Computed values

With DFT-PBE, we obtain for Sn$_2$PbCdZnSe$_5$ (Cm, #8) an average distance from Pb to its 6 nearest neighbors of 3.100 angstrom and an average distance from Sn to its 6 nearest neighbors of 3.054 angstrom.
With DFT-PBE, we obtain for MgPb$_4$Se$_3$Te$_2$ (Cm, #8) an average distance from Pb to its 6 nearest neighbors of 3.176 angstrom.
Calculations on Mg$_3$Sn$_2$PbS$_3$Se$_3$ (Cm, #8) with DFT-PBE yield an average distance from Pb to its 6 nearest neighbors of 3.015 angstrom and an average distance from Sn to its 6 nearest neighbors of 2.989 angstrom.
With DFT-PBE, we obtain for MgSn$_2$Pb$_2$Se$_3$Te$_2$ (Cm, #8) an average distance from Pb to its 6 nearest neighbors of 3.161 angstrom and an average distance from Sn to its 6 nearest neighbors of 3.121 angstrom.